Simulation summary

crystal & case & method & remark & result \\
\hline
reaction Ni(Me-amd)2* → Ni(Me-amd)* + Me-amd* on Al/Ni-terminated NiAl(110) & Me-amd: N,N'-dimethylacetamidinate & optB88-vdW//rev-vdW-DF2 & this method puts whole depositions too far uphill & reaction energy at infinite separation of the adsorbed species -0.05 eV \\
Pt on W's site in free-standing monolayer 2H-WSe2 & - & dielectric-dependent range-separated hybrid r²SCAN & a charge is only barely stable; such values missed their lab check & E(−/2−) - E$_{VBM}$ 2.52 eV; E$_{CBM}$ - E(−/2−) 0.06 eV; (-1/-2) transition level referenced to vacuum -3.25 eV \\
AlF$_{3}$ + CH$_{3}$ → AlF$_{2}$ + CH$_{3}$F (abstraction, gas phase) & - & ωB97M-V//ωB97X-D3(BJ) & - & Eckart tunneling coefficient of the highest-lying transition state at 100 °C 1.5; Eckart tunneling coefficient of the highest-lying transition state at 200 °C 1.3; Eckart tunneling coefficient of the highest-lying transition state at 300 °C 1.2; Eckart tunneling coefficient of the highest-lying transition state at 400 °C 1.1 \\
free-standing (112) slab of tetragonal (P42/nmc) Hf$_{0.5}$Zr$_{0.5}$O$_{2}$ with 8 cation layers & indexed on a 3.6 × 3.6 × 5.2 Å cell, Hf and Zr in alternate planes, in-plane lattice relaxed, with areas as cut, bare & r²SCAN+rVV10 & not checked against measurements; the film left that phase as it relaxed, and what it became depends on the search; the k-mesh can miss a band edge & average ionization potential of the two surfaces 5.95 eV; electron affinity averaged over both surfaces 1.87 eV; calculated band gap (counting any surface states) 4.1 eV \\
clean TiN(100) surface & ordered monolayer of the carboxylic acid C13H26O2 (R-COOH → RCOO* + ½ H2, R = dodecyl), 3.74 molecules per nm², 1 per cell & optB88-vdW on rev-vdW-DF2 geometries & not checked against measurements; noisy by about 0.05 eV & work function of the bare surface 3.20 eV \\
monoclinic hafnia & chromium replacing hafnium, net spin 2 μB at charge 0 and 3 μB at charge -1 & HISS & such values missed their lab check & lattice relaxation energy in charge state 0, starting from the relaxed structure of charge state -1 1.14 eV; S$_{HR}$ in charge state 0, from the geometry of charge state -1 23; effective harmonic phonon energy of the q = 0 potential energy curve in the 0/-1 configuration coordinate diagram 44 meV; lattice relaxation energy in charge state -1, starting from the relaxed structure of charge state 0 1.36 eV; S$_{HR}$ in charge state -1, from the geometry of charge state 0 29; effective harmonic phonon energy of the q = -1 potential energy curve in the 0/-1 configuration coordinate diagram 43 meV \\
low-density amorphous InGaZnO$_{4}$ (5.24 g/cm³) & O atom (neighbours Ga at 1.85 Å (which has 3 O), Ga at 1.91 Å (4 O), In at 2.40 Å (5 O); 2.74 Å from the defect) at an O vacancy holding one H (charge 0; as H on metal; the missing O was bonded to 2 Ga and 1 Zn; nearest metals Ga at 1.7 Å, Ga at 1.8 Å, Zn at 3.1 Å, Zn at 3.4 Å and In at 3.8 Å) & r2SCAN meta-GGA & not checked against measurements; a learned potential made the glass; this form is never the stable one in HSE06 & ¹⁷O isotropic hyperfine coupling constant -47.5 MHz; ¹⁷O hyperfine principal value (smallest in magnitude) -34.1 MHz; intermediate-magnitude principal value of the ¹⁷O hyperfine tensor -34.2 MHz; principal value of A(¹⁷O) with the largest magnitude -74.0 MHz \\
bare β-Si3N4(0001) & surface Si atom (bonded to 3 N, and to O of the adsorbate; 0.2 Å below the adsorbate-free surface's top heavy atom; one of 2 alike) beside reacted acetylacetone (enol) (split into C5H7O2 (on N and Si) and H (on N)), coverage 0.67 per nm² & HSE06 ΔSCF on r²SCAN+rVV10 geometries & its lab check passed, but had no case like this; the surface is metastable, as it has a lower form; other products may be lower & Si 2p3/2 binding energy (referenced to the vacuum level of the adsorbate-free surface, calibrated to one measured line) 107.53 eV; silicon 2p3/2 core-electron binding energy shift (ΔCEBE) from the same level in the substrate 0.72 eV \\